Compound, Space group, System, Functional, Remark, Binding energy of interstitial fluorine to the vacancy excluding ZPE (positive for attraction) [eV], "Eb of interstitial F to the vacancy (with ZPE, Eb > 0 for attraction) [eV]"
CoSi, P213, "F trapped at a vacancy of Co, F next to 1 Si", r²SCAN, not checked against measurements, 2.90, 2.92